DFT results

According to HISS, praseodymium oxysulfide (P3̄m1, #164) has a magnetization M of 0.8 μB/atom.